Co6 Ge6 Li1 (space group P6/mmm, #191)
functional: DFT-PBEsol
N(E) within ~0.4 eV of EF: 0.772 states/eV per atom

Pt4 Rh7 Ru1 (space group P3̄m1, #164)
functional: TPSS
N(E) within ~0.4 eV of EF: 1.445 states/eV per atom

Mo1 Nb1 W2 (space group Immm, #71)
functional: HISS
N(E) within ~0.4 eV of EF: 0.337 states/eV per atom

CrAl3 (space group I4/mmm), Mo substituting for Cr, 1 in 8
functional: DFT-HSE06
N(E) within ~0.4 eV of EF: 0.215 states/eV per atom
spin polarisation in the vicinity of the Fermi level: -8.24 %
net magnetic moment of the simulation cell (spin only): 1.454 μ_B
max. atomic spin moment ms: 3.549 μ_B

NbIrNi4 (space group F-43m), neutral Ni-on-Ir antisite, 24-atom cell
functional: r²SCAN+rVV10
N(E) within ~0.4 eV of EF: 0.993 states/eV per atom

Al4 Ca1 Mg1 (space group F4̄3m, #216), substitutional cadmium impurity at the aluminum site (CdAl), x_Cd = 25%
functional: OFR2
N(E) within ~0.4 eV of EF: 0.506 states/eV per atom

C1 Hf2 N3 Nb2 (space group P2/m, #10), neutral boron at an interstitial site (Bᵢ), 32-atom simulation cell
functional: TM
N(E) within ~0.4 eV of EF: 0.318 states/eV per atom

Mg1 Ni3 Ti2 (space group P4/mmm, #123)
functional: DFT-PBEsol
N(E) within ~0.4 eV of EF: 0.953 states/eV per atom

Ge6 Mo2 Ti1 (space group C222, #21), substitutional silicon impurity at the germanium site (SiGe) (next to 5 Ge, 2 Mo and 3 Ti), 1/24 substitution
functional: DFT-r2SCAN
N(E) within ~0.4 eV of EF: 0.364 states/eV per atom

Co1 Ge4 Ni7 (space group Pm, #6), neutral nickel monovacancy (VNi) (site 3 of 7), 24-atom simulation cell
functional: DFT-PBEsol
N(E) within ~0.4 eV of EF: 0.528 states/eV per atom

La2 Rh1 Si3 (space group P6/mmm, #191), substitutional aluminum impurity at the silicon site (AlSi), 1/12 substitution
functional: optB88-vdW
N(E) within ~0.4 eV of EF: 0.499 states/eV per atom

Nb2Pt3 (space group Fmmm)
functional: DFT-PBEsol
N(E) within ~0.4 eV of EF: 0.605 states/eV per atom

Al3 Mo1 Ti4 (space group P4/mmm, #123), substitutional lead impurity at the aluminum site (PbAl) (site 2 of 3), 1/12 substitution
functional: DFT-HSE06
N(E) within ~0.4 eV of EF: 0.569 states/eV per atom

Au1 Ni2 Sc1 (space group P4/mmm, #123), neutral gold monovacancy (VAu), 32-atom simulation cell
functional: r²SCAN+rVV10
remark: doubtful
N(E) within ~0.4 eV of EF: 0.167 states/eV per atom

S6 Ta1 Zr2, neutral antisite tantalum on the zirconium sublattice (TaZr) in a sheet, 27-atom simulation cell
functional: DFT-HSE06
remark: doubtful: the cells may differ in a second way, such as a distortion that only some of them made, so their differences needn't come from the stated change
N(E) within ~0.4 eV of EF: 0.133 states/eV per atom

TiWCr2N2 (space group P4mm), C substituting for N (next to 1 Cr, 1 Ti and 4 W), 1 in 8
functional: DFT-r2SCAN
N(E) within ~0.4 eV of EF: 0.401 states/eV per atom

Sb2 Si1 Zr6 (space group P31m, #157), substitutional tantalum impurity at the zirconium site (TaZr) (12-fold site), 1/18 substitution
functional: DFT-HSE06
N(E) within ~0.4 eV of EF: 0.494 states/eV per atom

Fe2 Ni3 Pd1 Pt2 (space group P4mm, #99)
functional: rev-vdW-DF2
N(E) within ~0.4 eV of EF: 1.021 states/eV per atom
spin polarisation in the vicinity of the Fermi level: -57.04 %
max. atomic spin moment ms: 3.030 μ_B

Hf2 Mo1 Si2 Ta1 (space group Pmc2₁, #26), neutral tantalum monovacancy (VTa), 24-atom simulation cell
functional: HSEsol
N(E) within ~0.4 eV of EF: 0.293 states/eV per atom

Hf3 S10 V2 (space group C2/m, #12)
functional: rVV10
N(E) within ~0.4 eV of EF: 0.395 states/eV per atom
spin polarisation in the vicinity of the Fermi level: 66.05 %
Voigt–Reuss–Hill shear modulus: 21.73 GPa
Hill Young's modulus EH: 55.29 GPa
max. atomic spin moment ms: 0.969 μ_B
νH: 0.272

Pd1 Si2 Ti2 (space group C2/m, #12), substitutional arsenic impurity at the silicon site (AsSi) (next to 3 Pd, 1 Si and 5 Ti), 1/12 substitution
functional: DFT-r2SCAN
N(E) within ~0.4 eV of EF: 0.575 states/eV per atom

Al1 Mg2 Rh2 (space group P4/mbm, #127), substitutional lead impurity at the magnesium site (PbMg), 1/12 substitution
functional: vdW-DF-cx
N(E) within ~0.4 eV of EF: 0.318 states/eV per atom

Nb3S4 (space group P63/m), K substituting for Nb, 1 in 12
functional: DFT-HSE06
N(E) within ~0.4 eV of EF: 0.261 states/eV per atom

Hf1 Pd6 Sc1 (space group P6₃/mmc, #194)
functional: r²SCAN+SOC
N(E) within ~0.4 eV of EF: 0.433 states/eV per atom